DFT results

## antiparallel bilayer of boron phosphide on WS2 midway between AbA Ba and AbA Cb stacking, site order bottom to top, uppercase = anion, coherently strained layers
optB86b-vdW results
remark: not checked against measurements
electrostatic potential step (vacuum above minus below): 147.6 mV